Calculated properties

r2SCAN+rVV10 run on BiCo2SbS2 (010) [P2_1], spin-restricted finished: surface energy = 1.13 J m-2